gaseous TiH(iPr)3⁺ (doublet, rearranged, cation of: hydridotriisopropyltitanium) was studied in ωB97X-D3(BJ), where its zero-point energy equals 7.917 eV.